Computed values

[AMSET without the carriers' screening of phonons (r2SCAN's bands fitted to HSE06's, with spin-orbit coupling)] ScAlCO (P63mc, No. 186): μe (AMSET, 300 K) = 151 cm²/(V s), AMSET power factor at 300 K and optimal electron doping = 16.9 μW/(cm K²), S (AMSET, ne = 10¹⁹ cm⁻³, T = 300 K) = -323 μV K⁻¹, zT_max (n-type, 300 K, assumed κ_lat) = 0.45, electron mobility μe at 300 K along the second-highest-mobility axis (AMSET) = 207 cm²/(V s), inverse electron lifetime due to polar phonons in the impurity-free crystal at 300 K = 16.6 per ps